Simulation summary

[MACE-MPA-0 (machine-learned potential)] orthorhombic PbTiO₃ (lead titanate) (No. 38): ΔHf = -2.5 eV atom⁻¹ [experiment: PbTiO3 (P4mm): formation enthalpy -1195 kJ/mol, or -2.4765 eV/atom (298 K)]
[HSE06] NbTaW4CN5 (Pm): calculated E_gap = 0.0 eV
[r²SCAN] trigonal ZrTiVN₃ (No. 164), P3̄m1 ordering, 33% unlike pairs: calculated E_gap = 0.0 eV
[v2-sregTM] Fe4CoGa5 (P4/mmm): net spin moment = 0.2 Bohr magnetons per atom
[r²SCAN] trigonal Mg₃Pd₄Pb₂ (No. 164): average volume per atom = 18 Å³/atom
[r²SCAN+D4] B6NP5 (Pmm2): strong optical absorption onset E_onset at 10 μm⁻¹ = 3.777 eV, optical reflectivity at a wavelength of 589 nm = 26.36 %, optical constant n at 589 nm = 3.110, absorption index k at 589 nm = 0.031, optical constant n at 193 nm = 4.197, absorption index k at 193 nm = 2.813
[PBEsol] tetragonal K₂O (potassium oxide) (No. 136) (remark: without LO-TO splitting): maximum zone-center phonon frequency (no LO-TO splitting) = 271 cm⁻¹
[r²SCAN] Ir2NiSn (P4/mmm): cell length a = 3.957 Å, c = 3.732 Å, calculated density = 15.96 g/cm3, mean distance to the closest neighbouring atom = 2.720 Å